Simulation summary

| formula | space group | system | theory | remark | result |
|---|---|---|---|---|---|
| Sc_Al at the 180° (10-10) domain wall in wurtzite AlN | - | the zigzag inversion boundary IDB*, at +2% biaxial strain across the polar axis, charge 0, one defect per 93 Å² of wall | r2SCAN+rVV10 | not checked against measurements | defect binding energy at the domain wall, where positive values favor binding 0.132 eV; absolute energy difference between the two domains 0.000 eV |
| C | Fd-3m | cleavage on the (110) plane, cut between atomic planes 1.26 Å apart | r²SCAN | on a k-mesh that may miss the band edges | computed E<sub>g</sub> (rigid opening δ = 1.05 Å) 0.00 eV; computed E<sub>g</sub> (rigid opening δ = 1.4 Å) 0.00 eV; computed E<sub>g</sub> (rigid opening δ = 1.9 Å) 0.00 eV; computed E<sub>g</sub> (rigid opening δ = 2.6 Å) 0.00 eV; computed E<sub>g</sub> (rigid opening δ = 3.6 Å) 0.00 eV |
| wurtzite GaN | P63mc | Pt on Ga's site, net spin 2 μB at charge -1 and 1 μB at charge -2 | HISS | the carrier changes its orbital on the way; from an extrapolated curve; such barriers missed their lab check, and real ones can be far lower | classical hole capture barrier at charge -2 from the configuration coordinate diagram 2.14 eV |
| [Pt(C<sub>3</sub>H<sub>4</sub>N<sub>2</sub>)(OH)(H<sub>2</sub>O)<sub>2</sub>]⁺(aq) | - | square planar, singlet, ligand bound by 1 ring N, protonated at ring N; ligand, in any protonation state: pyrazole | B3LYP-D4/C-PCM with no outer waters | - | length of the bond between Pt and the ring N of the ligand 1.988 Å; Pt–O(hydroxide) bond distance 1.987 Å; shortest Pt–OH2 bond length 2.087 Å; maximum Pt–O(water) bond length 2.108 Å |
| 4H-carborundum | - | C vacancy adjacent to P at the Si position (V<sub>C</sub>–P<sub>Si</sub>), 4H polytype, charge +2, spin 1/2, on the quasi-cubic site of C and the quasi-cubic site of Si, about C3v symmetry, nucleus: C with 4 Si at 1.85 to 1.90 Å, 4.87 Å from the atom with the most spin, mean of 3 alike | HSE | - | ¹³C Fermi contact term a 13.3 MHz; dipolar ¹³C hyperfine coupling constant T (A∥ = a<sub>iso</sub> + 2T) 2.91 MHz; site spin magnetisation (Voronoi-cell integration) 0.028 electrons; integrated s spin density inside the atomic PAW sphere 0.002 electrons; PAW-sphere p spin population of the atom 0.014 electrons |
| amorphous HfO<sub>2</sub> network | - | one N2 molecule, at one cell's bottleneck, centred 1.35 Å from the nearest atom of the undisturbed glass, closest contact N to O 2.12 Å | transition-state theory on r2SCAN+rVV10 | not checked against measurements; a learned potential made the glass; bonds of the glass change; for the intact gas, which may also react with the glass; the gas reacts beyond the saddle; a lower path may be missing; uncertain by an order of magnitude or more; a real film may be far more permeable | common logarithm of that cell's permeation coefficient in mol/(m s Pa) for a dilute gas at 25 °C -121.8; common logarithm of that cell's permeation coefficient in mol/(m s Pa) for a dilute gas at 200 °C -82.7; common logarithm of that cell's permeation coefficient in mol/(m s Pa) for a dilute gas at 400 °C -62.9 |
| Si dangling bond back-bonded to two Si and one O near the HfSiO<sub>4</sub>/Si(001) interface | - | 0.7 Å into the Si from interface 1, the upper (001) face of Si against HfSiO4, total charge 0, reaction: Si• + H2 → Si-H + H | HSE | one path at one site in one model; the released atom ends up bonded, not free; this method missed its lab check | initial-state energy relative to the isolated neutral dangling bond and gas-phase H<sub>2</sub> 0.20 eV; energy at the top of the minimum-energy path relative to the unreacted neutral dangling bond and isolated H<sub>2</sub> 0.87 eV; reaction energy from isolated reactants to isolated products 0.99 eV |
| CoSi | P213 | free-standing 0.81 nm diameter [110] nanowire, 30 atoms per repeat, as Co15Si15 | r²SCAN | magnetic here, unlike the bulk, perhaps spuriously | largest local magnetic moment on any atom 1.50 Bohr magnetons; minimum local magnetic moment (negative if antiparallel to the largest) -0.06 Bohr magnetons; net total of the atom-resolved magnetic moments (30-atom cell) 12.02 Bohr magnetons |
| TiAs | P63/mmc | r2SCAN structure | LAK + Boltzmann transport with a constant mean free path | the same calculation in r2SCAN missed its lab check | apparent carrier density 1/(e·abs(⟨R<sub>H</sub>⟩)) at 295 K 3.30 ×10²² cm⁻³; μ<sub>Hall</sub>/ℓ (T = 295 K, MFP ℓ in nm) 0.789 cm²/(V s) |
| amorphous SiO<sub>2</sub> bearing 4.1 OH groups per square nanometer | - | surface O atom (bonded to H and Si, and to Al of the adsorbate; 0.5 Å below the adsorbate-free surface's top heavy atom) beside the adsorbed product of the step O-H* + O-AlMeCl* → (O)2AlCl* + CH4 (earlier: AlMe2Cl monomer binds at O-H and loses Me as CH4), coverage 0.69 per nm² | HSE06 ΔSCF on r2SCAN+rVV10 geometries | its lab check passed, but had no case like this; one small patch, and a learned potential made the glass; the surface is metastable, as it has a lower form; the product may have lower forms | O 1s XPS binding energy referred to the vacuum level of the surface before adsorption and calibrated to a single measured peak 540.41 eV; O 1s relative binding energy (substrate line set to zero) 2.24 eV |
| gaseous InMe(SMe) | - | name: (methanethiolato)(methyl)indium | ωB97M-V without VV10//ωB97X-D3(BJ) | not checked against measurements | static electronic polarizability (α<sub>xx</sub> + α<sub>yy</sub> + α<sub>zz</sub>)/3 14.7 Å3 |
| zinc-blende InP | F-43m | Al on In's site next to a vacancy of In, in the lowest form on its migration path | HSE | the same calculation in r2SCAN missed its lab check | relaxation volume of the defect with charge -3, electron chemical potential at the VBM -29.7 Å3; Ω<sub>rel</sub> for q = -3 with E<sub>F</sub> at the conduction-band minimum -72.3 Å3 |
| the gas-phase oxidative addition Ru(C6H6) + H2O → RuH(C6H6)(OH) | - | - | r2SCAN-D4//ωB97X-D3(BJ) (ωB97X-V for some structures) | the same calculation in ωB97M-V missed its lab check on activation energies | ΔH‡ (298 K, triplet path, vs. separated reactants) -2.0 kJ mol⁻¹ |
| C in place of N at the 180° domain wall on (10-10) in wurtzite AlN | - | the zigzag inversion boundary IDB*, at +4% biaxial strain across the polar axis, charge -1, one defect per 94 Å² of wall, wall moving held flat | LDA on r2SCAN+rVV10 geometries | not checked against measurements | barrier to domain-wall motion in the defect-free reference, same wall area 1.817 eV |
| melt-quenched amorphous InGaZnO<sub>4</sub> (quench rate 270 K/ps) | - | O atom (bonded to 1 In, 1 Ga and 1 Zn at 1.84 to 2.15 Å), defect-free, quenched sample 8 | LAK on r2SCAN geometries | such values missed their lab check; a learned potential made the glass | oxygen-17 quadrupolar coupling C_Q 4.70 MHz |
| a-In-Zn-O (cation ratio In:Zn = 1:3) | - | In atom (with a share of the trapped electrons; neighbours O at 2.11, 2.12, 2.16, 2.36 and 2.44 Å; nearest metal In at 2.79 Å; 4.25 Å from the defect) at interstitial H (charge -1; as a hydroxyl; nearest metals Zn at 2.4 Å, Zn at 2.5 Å, Zn at 2.6 Å, Zn at 2.6 Å and Zn at 2.7 Å) | r²SCAN | a learned potential made the glass; it may ionize in a larger cell; metals trap two of the electrons, and in HSE06 such forms are almost never as stable as charge +1 | increase in s-electron count within the atomic sphere relative to the same atom without the defect 0.10 |
| zinc monoxide | - | Zn vacancy adjacent to Sn at the Zn position (V<sub>Zn</sub>–Sn<sub>Zn</sub>), charge +1, spin 1/2, about C1 symmetry, nucleus: Zn with 4 O at 1.97 to 1.98 Å, 3.55 Å from the atom with the most spin | r2SCAN on HSE06 geometries | - | ⁶⁷Zn electric quadrupole coupling e²qQ/h -1.06 MHz; site spin magnetisation (Voronoi-cell integration) 0.002 electrons |
| bare RuAl(110) | - | C atom (in C2H6Si; bonded to 3 H and Si; one of 2 alike) of reacted SiMe3Cl (split into C2H6Si (on Ru), CH3 (on Ru) and Cl (on Al and Ru)), coverage 1.00 per nm² | PBEsol ΔSCF on r2SCAN+rVV10 geometries | not checked against measurements; other products may be lower | ΔBE(C 1s) vs. C bonded to 3 H and Si in Me3SiCl(g) after adding Φ of the adsorbate-free surface -1.85 eV |
| isolated Sc⁰–Hg⁰ atom pair | - | lowest electronic state found, relative to the separate atoms | scalar-relativistic LDA | not checked against measurements | interatomic potential at 0.3 Å 9475.7 eV; interatomic potential at 0.35 Å 6355.7 eV; interatomic potential at 0.4 Å 4368.9 eV; interatomic potential at 0.45 Å 3082.9 eV; interatomic potential at 0.5 Å 2238.8 eV; interatomic potential at 0.6 Å 1256.3 eV |
| electron-induced heterolytic cleavage MoF<sub>3</sub>(NH<sub>2</sub>) → MoF<sub>2</sub>(NH<sub>2</sub>)⁺ + F⁻ in the gas phase | - | - | PBE0-D3(BJ)//ωB97X-D3(BJ) | not checked against measurements | thermodynamic energy threshold E<sub>thr</sub> at 0 K 9.65 eV |
| CO<sub>2</sub>* → CO* + O* on the Al-terminated Al<sub>3</sub>Ti(110) surface | - | - | harmonic transition-state theory on rev-vdW-DF2 | this method missed its lab check on barriers | log10 of the forward rate constant in s⁻¹ at 200 °C 12.6; log10 of the forward rate constant in s⁻¹ at 300 °C 12.8; log10 of the forward rate constant in s⁻¹ at 400 °C 12.8; log10 of the reverse rate coefficient in s⁻¹ per surface site at 300 °C, for unit coverages of the reacting species -1.5; log10 of the reaction probability per gas-surface collision at 300 °C 0.0 |
| cod adsorbed on Ir(211) | - | cod: 1,5-cyclooctadiene | rev-vdW-DF2 | this method missed its lab check | adsorption energy (negative values indicate binding) -3.26 eV; E<sub>f</sub> (vs. CH<sub>4</sub>(g), H<sub>2</sub>(g)) 4.93 eV |
| elemental silicon | - | H interstitial adjacent to a substitutional Sn atom (H<sub>i</sub>–Sn<sub>Si</sub>), charge 0, spin 1/2, about C3v symmetry, nucleus: Si with 4 Si at 2.35 to 2.36 Å, 3.95 Å from the atom with the most spin, mean of 3 alike | HSE | this charge is never the stable one; sensitive to the k-mesh; the isotropic part lacks core polarization | ²⁹Si HFC A<sub>xx</sub> (principal value of smallest magnitude) -7.72 MHz; middle principal silicon-29 HFC value by magnitude -8.29 MHz; silicon-29 hyperfine interaction along the principal axis of strongest coupling -17.4 MHz |
| one Ag atom on free-standing monolayer h-BN with a six-atom hole (one ring) whose 6 rim atoms each carry one H | - | where it lands, in a periodic sheet of 72 atoms | HSE06+rVV10 on r2SCAN+rVV10 geometries | - | HOMO energy relative to the vacuum level on the atom's side -4.57 eV; absolute LUMO level on the vacuum scale, atom side -3.11 eV |